DFT results

At the HSE06 level, tetragonal SrNiSi4O10 (space group P4/ncc) shows a ΔEf of -2.78 eV per atom.
At the r²SCAN level, orthorhombic Re2OsCu intermetallic (space group Cmcm) shows an atomic volume of 13.7 Å³/atom.
At the r²SCAN+rVV10 level, orthorhombic bismuth aluminum selenide BiAlSe3 (space group Ama2) shows a ΔEf of -0.69 eV per atom.
According to r²SCAN, the (010) surface of Zn20Al19Sb3As20S18 (space group Cm) has a specific surface energy of 0.64 J/m².
According to PBEsol, hexagonal CaRh3Ga2 intermetallic (space group P6/mmm) has an atomic volume of 16.8 Å³/atom.
At the rev-vdW-DF2 level, triclinic HgC12F23 (space group P-1) shows a calculated band gap Eg of 3.84 eV.
According to HSE06, cubic LiCoC4O4 (space group P-43m) has a calculated direct band gap of 5.40 eV.
According to r²SCAN, orthorhombic ruthenium osmium silicide RuOsSi3 (space group Pbcn) has a magnetic moment of 0.00 Bohr magnetons per atom.